Computed values

Q: What does DD-r2SCANH give for monoclinic Lu2ScAlO6 (C2/m, no. 12) (+3% strain along [010], no Poisson relaxation)?
A: The calculated minimum direct energy gap is 6.496 eV.

Task: estimate the evGW0@r2SCAN result for orthorhombic In3AlP3As (Amm2, no. 38).
Answer: calculated minimum direct energy gap 1.542 eV

Task: estimate the HISS+SOC result for triclinic C4H4GaI3N2 (P-1, no. 2).
Answer: calculated minimum direct energy gap 3.566 eV

Task: estimate the DD-r2SCANH result for cubic KBaP (F-43m, no. 216) (-2.4% (110) biaxial strain).
Answer: calculated minimum direct energy gap 2.284 eV

Task: estimate the HSE06+D3 result for triclinic C4H5N3Se (P-1, no. 2).
Answer: calculated minimum direct energy gap 4.733 eV

Q: What does r²SCAN give for Ti3Pt4Bi4 (I-42m) (+1% biaxial strain in the (100) plane)?
A: The calculated minimum direct energy gap is 1.023 eV.

Q: What does B1WC give for cubic Ba3SrPo4 (Pm-3m, no. 221)?
A: The calculated minimum direct energy gap is 2.225 eV.

Task: estimate the HSE06 result for rhombohedral ScBN2 (R3m, no. 160).
Answer: calculated minimum direct energy gap 3.966 eV and orientationally averaged effective hole mass (harmonic average) 0.689 m_e

Q: What does r2SCAN+D3(BJ) give for triclinic SnTeS4 (P-1, no. 2) (-1% (100) biaxial strain)?
A: The calculated minimum direct energy gap is 1.058 eV.

Task: estimate the PBEsol result for orthorhombic InAl4P2As3 (Imm2, no. 44).
Answer: calculated minimum direct energy gap 0.902 eV

Q: What does PBEsol+D3(BJ) give for KHgTe (C2/m)?
A: The calculated minimum direct energy gap is 0.582 eV.

Q: What does r2SCAN+D3(BJ) give for tetragonal CsRbCa2Sb2 (P4mm, no. 99) (using the CsRbCa2Bi2 cell parameters)?
A: The calculated minimum direct energy gap is 1.996 eV.

Q: What does HSE06 give for MgHg3S2Se2 (Fmm2) (on the lattice of MgCd3S2Se2)?
A: The calculated minimum direct energy gap is 1.035 eV.

Task: estimate the WC result for trigonal Cd2ZnS2Se (P3m1, no. 156) (at 3 GPa).
Answer: calculated minimum direct energy gap 0.583 eV

Q: What does HSE06 give for MgCd2ZnTe4 (Pmm2)?
A: The calculated minimum direct energy gap is 2.008 eV.

Task: estimate the HSE06 result for hexagonal Sr2Ag2PSb (P-6m2, no. 187) (remark: doubtful).
Answer: calculated minimum direct energy gap 0.282 eV

Q: What does DD-r2SCANH give for C7H6ClN3O4S2 (P1) (+0.5% biaxial strain in the (001) plane)?
A: The calculated minimum direct energy gap is 6.271 eV.

Q: What does optB88-vdW give for orthorhombic Ca2CdPSb (Cmc21, no. 36)?
A: The calculated minimum direct energy gap is 0.751 eV.

Task: estimate the rVV10 result for monoclinic C20H12Br2N4O4 (Cc, no. 9).
Answer: calculated minimum direct energy gap 1.296 eV

Task: estimate the HSE06 result for monoclinic Sr8Te3SeH8 (C2/m, no. 12).
Answer: calculated minimum direct energy gap 2.486 eV

Q: What does HSE06 give for orthorhombic Au2CdGeS4 (Pmn21, no. 31)?
A: The calculated minimum direct energy gap is 2.314 eV.

Task: estimate the HSE06+D3(BJ) result for trigonal Hf2TiS5Se (P3m1, no. 156) (remark: doubtful).
Answer: calculated minimum direct energy gap 0.784 eV and median of the energy distribution of optical transitions 4.082 eV

Q: What does HSE06 give for rhombohedral ZnTiCl6 (R-3, no. 148)?
A: The calculated minimum direct energy gap is 3.167 eV.

Q: What does r2SCANh give for tetragonal MgNa2SnS4 (P-42m, no. 111) (using the MgAg2SnS4 cell parameters)?
A: The calculated minimum direct energy gap is 2.985 eV.